Calculated properties

Formula, Space group, System, Method, Result
TaVRe, Imma, +2% uniaxial strain along [001], DFT-PBEsol, maximum first-shell bond length around rhenium 2.556 Å; average Poisson strain -0.752 %
ReMo2WS8, "Pmm2, orthorhombic", uniaxially strained by +1% along [100], r2SCAN+D3(BJ), maximum first-shell bond length around rhenium 2.401 Å; average Poisson strain -0.250 %
Re3B, "Cmcm, orthorhombic", at a pressure of 20 GPa, DFT-r2SCAN, maximum first-shell bond length around rhenium 2.213 Å; change in cell volume -4.455 %
WReSe4, Cm, +1.6% biaxial strain in the (100) plane, PBE+D3(BJ), maximum first-shell bond length around rhenium 2.544 Å; (100) out-of-plane strain -1.257 %
Al6Re, "Cmcm, orthorhombic", -, DFT-PBE, maximum first-shell bond length around rhenium 2.671 Å
PtRuRe2Si2, "Pmn2_1, orthorhombic", -0.8% biaxial strain parallel to (010), DFT-PBEsol, maximum first-shell bond length around rhenium 2.594 Å
MoReSn2S8, Pmm2, +0.5% uniaxial strain along [001], rev-vdW-DF2, maximum first-shell bond length around rhenium 2.412 Å; average Poisson strain -0.110 %
W2MoReS8, Pmm2, +0.75% uniaxial strain along [100], PBE+D3(BJ), maximum first-shell bond length around rhenium 2.406 Å; average Poisson strain -0.159 %
ReW3, "Immm, orthorhombic", uniaxially strained by +3% along [001], DFT-PBEsol, maximum first-shell bond length around rhenium 2.788 Å; average Poisson strain -0.820 %
WReS4, "Pm, monoclinic", uniaxially strained by +1.5% along [100], PBE+D3(BJ), maximum first-shell bond length around rhenium 2.409 Å; average Poisson strain -0.363 %
ReB4, Immm, +1.5% biaxial strain in the (010) plane, DFT-PBE, maximum first-shell bond length around rhenium 2.315 Å; (010) out-of-plane strain -0.869 %
Re4S5Se3, Pm, -3% biaxial strain in the (001) plane, PBE+D3(BJ), maximum first-shell bond length around rhenium 2.961 Å; (001) out-of-plane strain 2.205 %
ReMo3S5Se3, "Pm, monoclinic", uniaxially strained by -1% along [010], PBE+D3(BJ), maximum first-shell bond length around rhenium 2.511 Å; average Poisson strain 0.238 %
MoReO5, "Cc, monoclinic", at a pressure of 4 GPa, DFT-PBE, maximum first-shell bond length around rhenium 2.051 Å; change in cell volume -2.567 %
BiReO4, "Cmcm, orthorhombic", uniaxially strained by -1% along [001], DFT (LDA), maximum first-shell bond length around rhenium 2.009 Å; average Poisson strain 0.259 %